r2SCAN+rVV10 predicts that Fe6 on S-deficient monolayer MoS2 (freestanding, one S vacancy per 16 top S sites) (no chemical reaction with the support) (remark: this method missed its lab check; the flat form isn't level) has a heaped or upright minus flat-lying energy difference of -1.54 eV.
DFT-PBEsol predicts that α-In2Se3-type GaInSe2Te monolayer, atomic planes Se/Ga/Te/In/Se from bottom to top (relaxed from polar initial positions, fourfold metal on the lower side, sixfold on the upper) (remark: not checked against measurements; rough, as the gap is nearly or fully closed) has a separation of the two outermost atomic planes of 6.83 Å, a vertical position of the middle anion relative to the mean of the two metal heights (positive up) of 0.324 Å, an out-of-plane 2D polarisation (positive upwards) of -8.65 pC/m and an electric potential of the vacuum above relative to the vacuum below of -0.976 V.
PBEsol + Kubo-Greenwood predicts that random substitution of copper by hafnium in Cu [Fm-3m] (N_defects/N_sites = 2.9/100, static ions, directional average) has a residual electrical resistivity of 25.7 μΩ·cm and a concentration-normalised residual resistivity of the defects of 8.9 μΩ cm per % of sites.
PW6B95-D3(BJ)//ωB97X-D3(BJ) gives Ga(CH3)(NH2)2 + NH3 → Ga(NH2)3 + CH4 (gas-phase protonolysis) (remark: the same calculation in ωB97M-V missed its lab check on activation energies) an enthalpy of activation at 298 K (singlet pathway, from separated reactants) of 109.4 kJ mol⁻¹.
hybrid DFT (HSE06) gives the Mg_{Al}–N_{O} center in alpha-Al2O3 (charge state -1, total spin 1/2, approximate point group C1) an integrated spin density summed over all Al sites of 0.01 electrons, an integrated spin density summed over all Mg sites of 0.02 electrons, an integrated spin density summed over all N sites of 0.84 electrons and an integrated spin density summed over all O sites of 0.13 electrons.
r2SCAN on HSE06 geometries predicts that the S_{O}–S_{O} center in monoclinic Ga2O3 (charge +1, spin 1/2, on the O site with 3 Ga at a mean 1.91 Å and the O site with 3 Ga at a mean 1.91 Å, about Ci symmetry, nucleus: Ga with 4 O at 1.83 to 1.86 Å, 4.77 Å from the atom with the most spin, mean of 2 alike) (remark: this charge is never the stable one; the sign means little, as η is near 1) has an e²qQ/h for ⁶⁹Ga of -14.4 MHz.
ωB97M-V/C-PCM//B3LYP-D4 gives the aqueous cleavage of the Si-F bond of Si(SiH3)3-F (a cluster model of silicon after a halogen's etch) by water (4 further explicit waters, in pure water, associative path) (remark: this method missed its lab check; the change with temperature is unreliable) a log10 of the Eyring rate constant per bond (s⁻¹) in pure water at 80 °C of -2.0 and a log10 of the Eyring rate constant per bond (s⁻¹) in pure water at 160 °C of -1.1.
harmonic transition-state theory on rev-vdW-DF2 predicts that HCOOH* → HCO* + OH* on CH2CHCH2/Rh(211) (CH2CHCH2 precoverage = 2.8 nm⁻²) (cell cross-section 1.07 nm^2) (remark: this method missed its lab check on clean surfaces' barriers; the layer rearranges into a higher form than its reference, and a lower one may exist; any barrier to entering the layer is left out) has a base-10 logarithm of the reaction probability per incident gas molecule at 300 °C, if not blocked by the layer of -3.9.
HSE06 ΔSCF on r2SCAN+rVV10 geometries gives a Hf atom (in C8H21HfN2S; bonded to 2 N and S, and to 2 O of the surface) of the adsorbed product of the step O-Hf(NEt2)3* + H2S → O-Hf(NEt2)2(SH)* + HNEt2 (earlier: Hf(NEt2)4 binds at O-H and loses NEt2 as HNEt2) on α-cristobalite SiO2(101) with 4.9 single silanols per nm² (coverage 0.61 per nm²) (remark: not checked against measurements; the product may have lower forms; less sure for a transition metal in a compound) a core-level Hf 4f7/2 binding-energy shift (relative to Hf bonded to 4 N in gaseous Hf(NEt2)4) of 0.93 eV.
DFT (r2SCAN) gives MgZnO2 (Pmc21) with Cl on 3.12% of the O sites (1.3×10²¹ cm⁻³) (ordered alloy, periodic array of neutral dopants, site beside 2 Mg and 2 Zn, at the undoped r2SCAN lattice, site symmetry m, no spin-orbit coupling) (remark: not checked against measurements; another form is close in energy, and other methods may prefer it) a dopant scattering strength for electrons 1.26 eV from the band edge at scattering vector 0.74 Å⁻¹, as rms matrix element times cell volume of 17 eV Å³.
ωB97M-V/SMD//B3LYP-D4 with 12 explicit outer waters predicts that the aqueous equilibrium [Ru(H2O)6]²⁺ + Br⁻ ⇌ [RuBr(H2O)5]⁺ + H2O (remark: this method missed its lab check; the method's mean absolute error on like measurements is 2.5 log units; a structure keeps a stray imaginary mode) has a log10 of the stability constant at 25 °C of 0.7 and a standard molar Gibbs energy of reaction at 25 °C of -4.0 kJ mol⁻¹.
r2SCAN-D4/SMD//B3LYP-D4 predicts that the aqueous cleavage of the Si-B bond of SiF3-BH3⁻ (a cluster model of boron-doped silicon) by water (microsolvated by 3 additional waters, in pure water, associative channel) (remark: this method missed its lab check) has a ΔG of the product complex vs. separated reactants (25 °C) of -46.2 kJ mol⁻¹.
ωB97X-D3(BJ) predicts that the product adduct in the gas-phase ligand-exchange reaction of W(CH3)3Br2 with Al(CH3)3 to give W(CH3)4Br and Al(CH3)2Br (doublet state) has a r(W–Br) of the scissile bond of 2.69 Å, a W-Br Mayer bond order (bond broken by the reaction) of 0.51, a r(Al–C) of the scissile bond of 3.85 Å, an Al-C Mayer bond order (bond broken by the reaction) of 0.00, a distance between the W and C atoms that become bonded in the reaction of 2.12 Å and a Mayer bond order of the W–C bond formed in the reaction of 1.15.
RPBE on rescaled rev-vdW-DF2 geometries gives molybdenum replacing one titanium atom 1.3 Å below the silicon-terminated (021) face of C49-TiSi2 (axes a < c < b) (remark: the same calculation in rev-vdW-DF2 missed its lab check on pure metals; the real surface would probably be partly covered by its own adatoms) a substitution energy of Mo for Ti relative to bulk Mo and bulk Ti of 0.75 eV and a seg. energy (ref. like site at depth 4.5 Å, negative favors this site) of -0.19 eV.
DFT (r2SCAN) gives the point defect W_{C} in C [Fd-3m] (overall spin moment 1 μB when the defect charge is +1, 2 μB when it is 0) (remark: such energies were too low in their lab check) a vertical emission energy for recombination of a conduction band electron with the defect in charge state +1 of 3.54 eV, a vertical absorption energy for exciting an electron from the defect at charge 0 to the conduction band of 3.68 eV, a photon energy of vertical emission on hole capture at charge 0, if radiative of 0.68 eV and a vertical photoionisation energy for hole release from charge state +1 of 0.82 eV.
DD-PBE0 on HSE06 geometries gives the B_{C}–N_{C} center in 3C-SiC [F-43m] (3C polytype, charge +1, spin 1/2, about Cs symmetry, nucleus: N with 4 Si at 1.88 to 1.92 Å, part of the defect, 3.11 Å from the atom with the most spin) a ¹⁴N Fermi contact hyperfine constant of -0.51 MHz, a ¹⁴N dipolar HFCC A_dip (A∥ = A_iso + 2A_dip) of 0.05 MHz, a quadrupolar coupling constant C_Q for nitrogen-14 of -0.35 MHz and a Voronoi atomic spin population ρ of -0.001 electrons.